unsupported 8-cation-layer (011) slab cleaved from ferroelectric o-HfO₂ (Pca21), c-axis polarization, substitution of 2 F for one O on both sides of the slab (1 per side, cell area 37 Å²) / r²SCAN+rVV10 (remark: not checked against measurements; includes the effect of the field from its faces' net charge; it may have no barrier to the lower form; only metastable) / area-normalized excess energy ΔE/2A (average of both faces, relative to the crystal and free HF and H₂O at 0 K) 0.817 J/m2 / formation energy relative to bulk monoclinic P21/c and gas-phase HF and H₂O at 0 K 281.6 meV per cation / energy relative to the most stable structure found for this film 14 meV per cation
a free-standing (001) film of 12 cation layers cut from polar orthorhombic (Pca21) Hf0.5Zr0.5O2, polar axis c, Hf and Zr in alternate planes, bare, faces named by its polarization as cut / one-shot HSE06 on r²SCAN+rVV10 orbitals and geometries (remark: not checked against measurements; the film left that phase as it relaxed, and what it became depends on the search) / surface excess energy per unit area relative to the parent crystal, averaged over both sides 1.498 J/m2 / energy measured from that of the bulk P21/c monoclinic structure 272.8 meV per cation
unsupported 2-cation-layer (001) slab cleaved from ferroelectric o-ZrO₂ (Pca21), polar axis [001], 2 H₂O added to each side of the 27 Å² surface cell, positive and negative refer to the as-cut polarization / r²SCAN on r²SCAN+rVV10 geometries (remark: not checked against measurements; the film left that phase as it relaxed, and what it became depends on the search) / slab energy in excess of the bulk crystal and free H₂O at 0 K, divided by the total area of both surfaces -0.231 J/m2 / relative energy ΔE taking the bulk m-phase (P21/c) and isolated H₂O at 0 K as zero -142.8 meV per cation